Calculated properties

1. Pt$_2$SiSn (Fdd2): PBEsol ΔE$_f$ -0.61 eV atom⁻¹
2. SrCaSnGeSe4 (P1): HSE06 ΔE$_f$ -1.20 eV atom⁻¹